Calculations on a surface O atom (bonded to Si, and to Ta of the adsorbate; 1.1 Å below the adsorbate-free surface's top heavy atom) beside reacted TaCl5 (inserted into a surface Si-O bond) on dried amorphous SiO2, with strained, exposed Si and 1.4 free OH per nm² (coverage 0.69 per nm²) with r²SCAN+rVV10 (remark: one small patch, and a learned potential made the glass; the surface is metastable, as it has a lower form; other products may be lower) yield an O-Si bond distance of 1.62 angstrom and an O(surface)-Ta(adsorbate) bond distance of 1.92 angstrom. Calculations on the reaction of adsorbed Ta(CH3CH(CH2)CH3)I4 with adsorbed H to give adsorbed TaI4 and CH3CH(CH3)CH3 on Al-terminated Al3Ta(110) with harmonic transition-state theory on RPBE//rev-vdW-DF2 yield a lg(k_f/s⁻¹) at 200 °C, site-normalised, unit coverages of 9.3, a lg(k_f/s⁻¹) at 300 °C, site-normalised, unit coverages of 10.0, a lg(k_f/s⁻¹) at 400 °C, site-normalised, unit coverages of 10.5 and a log10(k_rev/s⁻¹) at 300 °C, per site at unit coverages of -9.5. With transition-state theory on rev-vdW-DF2//r²SCAN+rVV10, we obtain for the ligand transfer F* + Zn(CH3)2 → CH3* + ZnF(CH3), which hands CH3 to a top Al atom (originally bonded to 3 O and 3 F) on α-Al2O3(0001) slab with a fluorinated surface holding 15.3 F per nm² (1.37 nm² slab cell) (remark: r2SCAN+rVV10 missed its lab check on barriers; a surface atom is also pulled from its site; the products lie above the transition state) a log10 of the rate per vacant site in s⁻¹ for barrier crossing from the gas phase, 1 Torr and 150 °C of -16.9, a log10 of the rate per vacant site in s⁻¹ for barrier crossing from the gas phase, 1 Torr and 250 °C of -13.3, a log10 of the rate per vacant site in s⁻¹ for barrier crossing from the gas phase, 1 Torr and 350 °C of -10.7, a log10 k (k in s⁻¹) at 150 °C, starting from the adsorbed state of -8.4, a log10 k (k in s⁻¹) at 250 °C, starting from the adsorbed state of -4.4 and a log10 k (k in s⁻¹) at 350 °C, starting from the adsorbed state of -1.7. With LDA, we obtain for rutile-type TiO2 with 1 Al and 1 V substituted on the Ti sublattice per 8-formula-unit cell (lowest-energy configuration found, relaxed to zero stress, space group P1, parent rutile axes with a ≤ b) (remark: the same calculation in r2SCAN+rVV10 missed its lab check; the cell is polar, so this may be a frozen ferroelectric's response; undoped rutile TiO2 comes out much too soft) a frequency of the soft mode polarized along a of 84 1/cm, a soft-mode frequency (E ∥ b) of 84 1/cm, a soft-mode frequency along the c axis of 151 1/cm, a proportion of the ionic dielectric response along a arising from the soft phonon of 0.12, a relative weight of the soft mode in the phonon part of the permittivity (E ∥ b) of 0.19 and a relative weight of the soft mode in the phonon part of the permittivity (E ∥ c) of 0.10. With r²SCAN, we obtain for RuSi (Pm-3m) a DOS_bulk(E_F) of 0.118 states/(eV atom). Calculations on the Ga_i defect in AlN (lowest-energy state along the hop path) with HSE06 (remark: a rival form or path lies close; not checked against measurements) yield a relaxation volume for q = +3, E_F at the VBM of 11.1 Å3 and a ΔV_rel (q = +3, E_F = E_C) of 32.1 Å3. With PBEsol ΔSCF on r²SCAN+rVV10 geometries, we obtain for a Cl atom (bonded to Al and 2 Ru of the surface; one of 2 alike) of reacted WCl5 (split into Cl3W (on Al and Ru) and 2 × Cl (on Al and Ru)) on bare, unpassivated (110) RuAl (θ = 1.00 nm⁻²) (remark: its lab check passed, but had no case like this; other products may be lower) an E_B(Cl 2p3/2) (E_F = 0, calibrated to one experimental line) of 198.99 eV. Calculations on the band of the antisymmetric C-H stretch of CH3 bonded to Si (4 modes per cell) at the reacting site after the step N-H* + SiMe3Cl → N-SiMe2Cl* + CH4 on β-Si3N4(0001) surface terminated with 6.0 NH2 and 6.0 NH per nm² (1.5 nm² per periodic cell) with PBEsol (remark: such values missed their lab check in r2SCAN+rVV10; the product may have lower forms) yield a harmonic band position averaged over modes with intensities as weights of 3043 1/cm. With r²SCAN on r²SCAN+rVV10 geometries, we obtain for a surface Ru atom (bonded to 2 H and 9 Ru; level with the adsorbate-free surface's top heavy atom; one of 2 alike) beside reacted trisilylamine (split into H6NSi3 (on Ru) and 3 × H (on Ru)) on bare Ru(0001) (coverage 0.99 per nm²) (remark: other products may be lower) a Bader charge on Ru in the ground state of 0.10 e and a Bader charge on Ru in the core-hole state, including the charge of the hole of -0.20 e. With CCSD(T)//ωB97X-D3(BJ), we obtain for the gas-phase dissociative electron attachment e⁻ + ZrF2(NH2) → ZrF(NH2)⁻ + F (remark: not checked against measurements) a thermochemical threshold at 0 K of 6.14 eV. With r²SCAN, we obtain for an O atom (bonded to 4 Zr at 2.05 to 2.50 Å; 4.4 Å into the amorphous ZrO2 from the electrode's outer plane) in a stack of amorphous ZrO2 between TiN(001) electrodes (remark: one small model of the interface; the stack has a lower, rebuilt form) a Bader charge on O in the ground state of -1.34 e and an electron accumulation on the atom upon its core ionization, counted over bands within approx. 1 eV of the Fermi level of 0.00. With ωB97M-V//ωB97X-D3(BJ), we obtain for the gas-phase dissociation nBuOH → CH2CH2OH + C2H5 (parent molecule: 1-butanol) (remark: not checked against measurements) a BDE(0 K) of 3.73 eV.